[MACE-MPA-0 (machine-learned potential)] HgBa₂CuO₄ (No. 123): average volume per atom = 19.0 Å3/atom
[r2SCAN meta-GGA] GaAl2Sb2As (P3m1): average volume per atom = 27.0 Å3/atom
[GGA-PBE] RuW₂NbO₈ (No. 65): average volume per atom = 11.4 Å3/atom
[GGA-PBEsol] MnFe₂Ni₃ (No. 12), -3% uniaxial strain parallel to [100]: average volume per atom = 10.5 Å3/atom